## a single W adatom on two layers of pseudomorphic Pd on Cu(100)
r2SCAN+rVV10 results
remark: a lower site may have been missed; the adatom is metastable, as it's lower once it enters or rearranges the surface; the adatom is partly embedded, or the surface buckles under it; probably depends on the cell's size; the added element's arrangement is assumed
energy change on exchange with a surface atom: -2.552 eV

## isolated Si adatom on Ni(100)
RPBE results
energy change on exchange with a surface atom: 0.040 eV

## a single Mo adatom on Mo(110) with Ir in a quarter of its top layer
r2SCAN+rVV10 results
remark: the added element's arrangement is assumed
energy change on exchange with a surface atom: -0.434 eV

## single adatom of Co on Al(111) with one quarter of its top-layer sites taken by Ir
r2SCAN+rVV10 results
remark: a lower site may have been missed; the adatom is metastable, as it's lower once it enters or rearranges the surface; the added element's arrangement is assumed
energy change on exchange with a surface atom: -2.240 eV